First-principles data

When an isolated sheet of monoclinic Pt5Se7Te3 (No. 8) (1 layer) is calculated with r2SCAN+D3(BJ), the E_form is -0.30 eV atom⁻¹.
We ran BEEF-vdW on Ba4ZrTaRu2O12 (R-3m) (remark: doubtful: it includes the strain energy of another functional's geometry) and found that its E_form is -2.55 eV atom⁻¹.
We ran PET-OMAD-S (machine-learned potential) on monoclinic Cd2Hg4S3Se3 (No. 8) and found that its E_form is -0.32 eV atom⁻¹.
When orthorhombic BaMg2Ti2O7 (No. 35) is calculated with SevenNet-l3i5 (machine-learned potential), the E_form is -2.88 eV atom⁻¹.
When trigonal Ti9Al3C2N (No. 164) is calculated with r2SCAN meta-GGA, the E_form is -0.81 eV atom⁻¹.
When monoclinic MgCd2Se3 (No. 5) is calculated with MACE-MPA-0 (machine-learned potential), the E_form is -0.73 eV atom⁻¹.
We ran HSE06 hybrid DFT on Mg5In2Sn2 (C2/m) (remark: doubtful: it includes the strain energy of another functional's geometry) and found that its E_form is -0.09 eV atom⁻¹.
When orthorhombic NiPtAl2O8 (No. 47) is calculated with TPSS, the E_form is -1.43 eV atom⁻¹.
We ran PET-OMAD-S+D3(BJ) (machine-learned potential) on monoclinic Sr4SeSI4 (No. 12) and found that its E_form is -2.11 eV atom⁻¹.
When hexagonal MoSeTe (No. 186) is calculated with r2SCAN meta-GGA (remark: doubtful: it includes the strain energy of another functional's geometry), the E_form is -0.52 eV atom⁻¹.
When Ni8Zr5Ti3 (I4/mmm) is calculated with r2SCAN meta-GGA (remark: doubtful: the cells may be in different spin or electronic states, so their differences needn't come from the stated change), the E_form is -0.32 eV atom⁻¹.
When Nb3W6TaMo2 (Immm) is calculated with PET-OMat-S (machine-learned potential), the E_form is -0.06 eV atom⁻¹.
We ran HSE06 hybrid DFT on orthorhombic Ge2TiSiO8 (No. 47) and found that its E_form is -2.34 eV atom⁻¹.
We ran DFT (PBEsol) on K2Li2PbO4 (C2/m) and found that its E_form is -1.52 eV atom⁻¹.
When Cs4RuO4 (C2/m) is calculated with r2SCAN meta-GGA, the E_form is -1.36 eV atom⁻¹.
When cubic W4Ir3RhNi16 (No. 215) is calculated with MACE-MPA-0 (machine-learned potential), the E_form is -0.09 eV atom⁻¹.
When triclinic AlInGa6Te4Se4 (No. 1) is calculated with MACE-MPA-0+D3(BJ) (machine-learned potential), the E_form is -0.43 eV atom⁻¹.
When monoclinic CdHgZn2Se4 (No. 6) is calculated with WC (remark: doubtful: it includes the strain energy of another functional's geometry), the E_form is -0.52 eV atom⁻¹.
We ran DFT (PBEsol) on triclinic La4Y6Pd3Pt (No. 1) and found that its E_form is -0.55 eV atom⁻¹.
When tetragonal La2Ta4SiGe3C2 (No. 107) is calculated with PET-MAD-S 1.6 (machine-learned potential), the E_form is -0.70 eV atom⁻¹.
We ran r2SCAN meta-GGA on monoclinic CaMgY2O8 (No. 8) and found that its E_form is -2.49 eV atom⁻¹.
We ran HSE06 hybrid DFT on cubic InGa3P4 (No. 221) and found that its E_form is 0.04 eV atom⁻¹.
We ran SCAN+rVV10 on monoclinic Cd2Mg3ZnO6 (No. 8) (remark: doubtful: it includes the strain energy of another functional's geometry) and found that its E_form is -2.16 eV atom⁻¹.
We ran WC on orthorhombic bismuth metasilicate (No. 36) (remark: doubtful: it includes the strain energy of another functional's geometry) and found that its E_form is -1.89 eV atom⁻¹.